Computed values

At the DFT (LDA) level, W3Cu (space group Pm-3n, #223) (in the W3Al lattice) shows a DOS within ~0.2 eV of E_F of 0.767 states/eV per atom.

According to BLYP, TaRhNi4 (space group F-43m, #216) (under biaxial strain of +1.5% in the (001) plane, other dimensions fixed) has a DOS within ~0.2 eV of E_F of 1.275 states/eV per atom, an energy difference ΔE with respect to the unstrained lattice of 7.860 meV atom⁻¹ and a mean in-plane stress σ_∥ (positive = tensile) of 6.326 GPa.

At the DFT-r2SCAN level, Ca2AgO6I (space group R3, #146) (+1.5% [1-100] uniaxial strain) (remark: without LO-TO splitting) shows a highest-frequency Γ mode without LO–TO splitting of 667 1/cm.

According to DFT-PBEsol, Ag3SbS2Te2 (space group C2, #5) has a volume of 26.9 Å^3/atom.

At the AM05 level, Pb2SnS3 (space group Immm) shows a volume of 25.7 Å^3/atom.

According to MACE-MPA-0+D3(BJ) (machine-learned potential), Sb4SSe3Te2 (space group R3m) (remark: without LO-TO splitting) has a highest-frequency Γ mode without LO–TO splitting of 230 1/cm.

At the MACE-MPA-0 (machine-learned potential) level, YLuInO2 (space group I4mm, #107) shows a shear modulus (VRH average) of 20.22 GPa, a Hill Young's modulus E_H of 53.83 GPa, a second-order elastic constant C11 of 119.9 GPa, a second-order elastic constant C12 of 42.46 GPa, a second-order elastic constant C13 of 29.78 GPa and a second-order elastic constant C33 of 62.61 GPa.

At the DFT (LDA) level, CaMgInZn3 (space group I4/mmm, #139) (remark: doubtful) shows a DOS within ~0.4 eV of E_F of 0.318 states/eV per atom.